First-principles data

## Fe2LaBaO6 (Fm-3m, #225)
r²SCAN results
remark: doubtful: the cell and its end members may not have kept one structure
alloy formation enthalpy from the Pm-3m parent compounds BaFeO3 and LaFeO3: -38.74 meV/atom